Simulation summary

triclinic TlIn$_3$ZrTe$_4$ (space group No. 2) was studied in PBEsol, where its ΔH$_{mix}$ relative to Tl$_4$ZrTe$_4$ (C2/m) and In$_4$ZrTe$_4$ (C2/m) equals -0.086 meV atom⁻¹.